Simulation summary

Task: estimate the r2SCAN result for Cs2KCo(CN)6 (space group P21/c) (remark: without LO-TO splitting).
Answer: highest Γ-point phonon frequency 2208 cm⁻¹

Q: What does r2SCAN give for Sc2Hf2O7 (space group #12) (remark: without LO-TO splitting)?
A: The highest Γ-point phonon frequency is 924 cm⁻¹.

Q: What does r2SCAN give for PbAlIO6 (space group #149) (remark: without LO-TO splitting)?
A: The highest Γ-point phonon frequency is 710 cm⁻¹.

Task: estimate the r2SCAN result for RhAsSe (space group #198) (remark: without LO-TO splitting).
Answer: highest Γ-point phonon frequency 274 cm⁻¹

Task: estimate the r2SCAN+rVV10 result for BaAu2GeSe2S2 (space group #5) (remark: without LO-TO splitting).
Answer: highest Γ-point phonon frequency 365 cm⁻¹

Q: What does r2SCAN give for Y2Hf2O5Se2 (space group #139) (remark: without LO-TO splitting)?
A: The highest Γ-point phonon frequency is 859 cm⁻¹.

Task: estimate the r2SCAN+rVV10 result for CsHoCdTe3 (space group Cmcm) (remark: without LO-TO splitting).
Answer: highest Γ-point phonon frequency 170 cm⁻¹

Q: What does r2SCAN give for LaYO3 (space group Ibca) (remark: without LO-TO splitting)?
A: The highest Γ-point phonon frequency is 558 cm⁻¹.

Q: What does r2SCAN give for Cu2Ta4O11 (space group #15) (remark: without LO-TO splitting)?
A: The highest Γ-point phonon frequency is 907 cm⁻¹.

Q: What does r2SCAN+U give for Ag3FeF7 (space group #65) (remark: has imaginary modes; without LO-TO splitting)?
A: The highest Γ-point phonon frequency is 510 cm⁻¹.

Q: What does r2SCAN give for Sm2MnGa6 (space group #225) (remark: without LO-TO splitting)?
A: The highest Γ-point phonon frequency is 253 cm⁻¹.

Q: What does r2SCAN+U give for Rb2Nb6VCl18 (space group #148) (remark: without LO-TO splitting)?
A: The highest Γ-point phonon frequency is 369 cm⁻¹.